1. gaseous W(vinyl)F5⁺, doublet, rearranged, cation of: pentafluoro(vinyl)tungsten: ωB97X-D3(BJ) shortest W–F interatomic distance 1.800 Å
2. gaseous WF5(NEt2): PBE0-D3(BJ) d_min(W-F), central atom to ligand 1.852 Å, longest W–F distance from central atom to ligand 1.876 Å, R(W-N), central atom-ligand 1.915 Å, IAO partial charge of the central W atom 2.31 e, net atomic charge of the central tungsten atom by Bader partitioning 3.38 e